| compound | space group | case | theory | remark | result |
|---|---|---|---|---|---|
| Sr$_2$CaTe$_3$ | P-3m1, trigonal | - | DFT-PBEsol | - | ΔH$_f$ -1.70 eV per atom |
| CoPdNi$_4$ | P2/m, monoclinic | - | PBEsol+SOC | - | electronic density of states near the Fermi level (within about 0.4 eV) 1.445 states/eV per atom; highest spin magnetic moment among all atomic sites 1.832 Bohr magnetons; magnitude of the largest atomic orbital magnetic moment 0.098 Bohr magnetons |
| WRuAl$_2$ | Ama2, orthorhombic | - | DFT-HSE06 | doubtful | electronic density of states near the Fermi level (within about 0.2 eV) 0.330 states/eV per atom |
| TaWMo$_2$ | Cmmm, orthorhombic | - | DFT-PBEsol | - | ΔH$_f$ -0.07 eV per atom |
| RbBiSTe | R3m, rhombohedral | - | DFT-HSE06 | - | average volume per atom 33.5 Å^3/atom |
| Sr$_4$ZnIn | P4/mmm, tetragonal | - | MS0 | doubtful: it includes the strain energy of another functional's geometry | ΔH$_f$ -0.22 eV per atom |
| C$_2$INO | P-1, triclinic | at 4 GPa | r²SCAN0 | - | calculated lowest direct bandgap 3.162 eV |
| Ga$_2$SeS | R3m, rhombohedral | +1% uniaxial deformation along [1-100], cell otherwise fixed | DFT (LDA) | - | E$_{strained}$ − E$_{unstrained}$ 0.776 meV per atom; stress along the uniaxial loading direction (positive for tension) 1.105 GPa |
| MgAs$_2$ | P2$_1$/m, monoclinic | - | DFT-r2SCAN | - | mean distance between the magnesium site and the 10 closest atoms 3.171 Å |
| ZrAlSe | P4/nmm | - | DFT-HSE06 | without LO-TO splitting | highest optical phonon frequency at Γ 384 1/cm |
| Mg$_2$BeTe$_3$ | Cc, monoclinic | - | DFT-HSE06 | - | average volume per atom 29.5 Å^3/atom |
| Hf4AuGaN2 | P-6m2 | - | DFT-PBEsol | - | room-temperature resistivity 29.6 micro-ohm cm |
| MgHfAuZn | F-43m, cubic | - | DFT-HSE06 | - | electronic density of states near the Fermi level (within about 0.2 eV) 0.329 states/eV per atom; Fermi-surface average of v$_F$ 7.490 10⁵ m/s; Voigt–Reuss–Hill shear modulus 46.35 GPa; Hill-averaged Young's modulus 121.8 GPa; elastic stiffness c11 142.6 GPa; elastic stiffness c12 92.15 GPa |
| Mg3MnSe2Te2 | R3m | - | rSCAN | not the ground state | hole effective mass (harmonic mean over directions) 0.395 mₑ; highest spin magnetic moment among all atomic sites 4.426 Bohr magnetons |
| CrMo$_2$Fe$_6$Si$_3$ | Immm, orthorhombic | - | optPBE-vdW | doubtful: it includes the strain energy of another functional's geometry | ΔH$_f$ -0.14 eV per atom |
| CsPd2H | Fd-3m | - | MACE-MPA-0 (machine-learned potential) | - | bulk modulus B$_0$ 58 GPa |